formula  symmetry  system  theory  remark  result
amorphous In-Ga oxide (In:Ga = 2:1)  -  In atom (bonded to 6 O; to 5 O without the defect; 3.92 Å from the defect) at an O vacancy (charge +2; the missing O was bonded to 2 In and 1 Ga; nearest metals Ga at 2.0 Å, In at 2.3 Å, In at 2.5 Å, Ga at 2.7 Å and In at 3.0 Å)  r2SCAN meta-GGA  not checked against measurements; a learned potential made the glass; without the cell's charged background, about 0.2 eV higher per unit of positive charge; with the core hole its sign may differ  initial-state In 1s core-level binding energy shift relative to the In average in the defect-free film -0.03 eV; initial-state In 1s core-level shift (CLS) from the same atom's binding energy in the pristine structure -0.25 eV
orthorhombic Si1 Ti1  Pnma  interstitial beryllium diffusion, a > c > b  r2SCAN meta-GGA  not checked against measurements  activation energy for migration in the [010] direction 2.19 eV; Em (3D) 2.60 eV; solution energy at the highest saddle point, relative to bulk Be 4.23 eV
first transition state in the aqueous cleavage of the Si-Ge bond of Si(OH)2-Ge on an edge of a ten-atom cage cut from silicon and capped with H, as on a (100) face, with Si elsewhere (a cluster model of SiGe) by water  -  3 further explicit waters, in pure water, associative path; at this point: Si-O forms  ωB97M-V/SMD//B3LYP-D4  -  WBI of the Si–Ge bond to the leaving group 0.81; q_IAO(central Si) 1.20 e; IAO charge q(Ge) of the leaving atom -0.23 e; Si-O Wiberg bond order (forming bond) 0.20
non-crystalline Hf2Si2O5N2  -  one N2 molecule, in the limiting constriction of one cell, whose centre lies 1.81 Å from the nearest atom of the undistorted network, shortest contact 2.11 Å for N···Hf  r²SCAN+rVV10  a learned potential made the glass; bonds of the glass change; for the intact gas, which may also react with the glass  hop length d over the migration barrier 0.8 angstrom; maximum displacement of any glass atom between the initial and final states of the hop 1.8 angstrom; saddle-point energy of that single hop relative to its higher-energy endpoint (lower-precision settings) 0.23 eV; energy barrier for that single jump from its lower-energy side at coarser settings 0.83 eV
the reaction TiI4* → TiI3* + I* on Si-terminated C54-TiSi2(111) precovered with 17.6 H per nm²  -  1.36 nm² cell  rev-vdW-DF2  this method missed its lab check on clean surfaces' barriers; the layer has a lower arrangement that the search missed; the saddle has no imaginary mode on a rigid slab; the surface itself rearranges; the layer rearranges into a lower form than its reference; the search may have missed a lower arrangement of the layer; may include a further rebuilding of the surface; it binds differently on the clean surface; the clean surface's value is doubtful  transition-state energy relative to that on the clean surface, both referenced to the gas phase 1.59 eV
decomposition of surface-bound SiH4 to surface-bound SiH3 and H on Ir(211) with 3.7 coadsorbed Si atoms per nm²  -  1.09 nm² surface supercell  r²SCAN+rVV10//rev-vdW-DF2  the same calculation in rev-vdW-DF2 missed its lab check on clean surfaces' barriers; no saddle was found on the path; a reactant or product has no intact minimum; further bonds break past the saddle  highest energy on the proposed pathway, relative to the vapour-phase reactant -0.18 eV
the reaction SiH2Cl2* → SiH2Cl* + Cl* on Si-terminated IrSi(011) (axes b < a < c) precovered with 5.1 F per nm²  -  1.57 nm² cell  RPBE//rev-vdW-DF2  it may split as it lands; only an estimate, as no saddle converged; the reactant is unbound in this method, so this means little  barrier height from the adsorbed reactant to the transition state 1.05 eV
oxidative attack of Br2 on the In–As bond of the In(OH)2(H2O)–AsH2 cluster model of InAs in water  -  extra explicit H2O: 3, etchant: 1 mol/L, reaction type: multistep oxidation  LC-ωPBE-D3(BJ)/SMD//B3LYP-D4  this method missed its lab check; rough, as its top isn't a saddle; the metal has fewer neighbors than in many solids, so may react far more easily than its film; the metal may hold too few waters; ωB97M-V's barriers on metals are below measured ones  ΔG‡(25 °C, largest rise from reactants or any earlier minimum) 2.3 kJ mol⁻¹; common logarithm of the transition-state theory (TST) rate per bond per second in 1 molar etchant at 25 °C 12.4
Cd-doped layered hexagonal ZnS (41.7% of cation sites, layers held flat)  -  relaxed lattice parameters and positions (zero stress), one Zn28Cd20S48 SQS, no configurational averaging  r²SCAN+rVV10  not checked against measurements  energy referenced to the wurtzite polymorph 273.3 meV per formula unit
baddeleyite-type HfO2  -  interstitial nitrogen next to a titanium atom occupying a hafnium lattice site (N_{i}–Ti_{Hf}), total magnetic moment 0 μB for q = +3 and 1 μB for q = +2, metastable configuration at q = +3  DD-r²SCAN  from an extrapolated curve; such barriers missed their lab check, and real ones can be far lower  classical electron-capture energy barrier from the crossing of the configuration-coordinate curves, initial charge +3 2.35 eV
(101)-oriented α-cristobalite SiO2 with surface concentrations of 2.4 × 10¹⁴ OSi(CH3)3/cm² and 2.4 × 10¹⁴ OH/cm²  -  C atom (in a molecule with no bond to the surface; bonded to 2 N) of intact adsorbed 1,3-dimethylimidazol-2-ylidene, θ = 0.61 nm⁻²  PBEsol ΔSCF on r²SCAN+rVV10 geometries  not checked against measurements; one of several forms of this termination  C 1s core-level shift vs. C bonded to 2 N in gas-phase 1,3-dimethylimidazol-2-ylidene 0.17 eV
(0001)-oriented wurtzite Al0.67Sc0.33N between short-circuited titanium-terminated TiN(111) electrodes  -  8 cation planes thick, ordered alloy with zigzag chains of the rarer cation, rock-salt TiN strained to fit the film, single domain, with Ga in place of all the outermost cations at its top interface, at the top electrode  PBEsol on r²SCAN+rVV10 geometries  the same calculation in r2SCAN+rVV10 missed its lab check; the electrode is strained by up to 5.6%; an interface reacted; carriers spilled into the film in r2SCAN+rVV10, so barriers and fields reflect a pinned band edge, not the interface; includes any change in the interface's bonding  n-type SBH difference between polarization states (away from minus toward the electrode) -1.17 eV